Simulation summary

With ωB97M-V/SMD//B3LYP-D4 with no outer waters, we obtain for aqueous [Hf(C2H3O2)(OH)2(H2O)4]⁺ (distorted dodecahedral, singlet, ligand bound by 2 carboxyl O; ligand, in any protonation state: acetate) a net atomic charge of hafnium from intrinsic atomic orbitals of 1.73 e, an IAO group charge of OAc of -0.55 e, a mean IAO partial charge on the OH ligands of -0.48 e, an average IAO charge per water ligand of 0.19 e and a charge of the most positive hydrogen atom in the intrinsic atomic orbital basis of 0.440 e.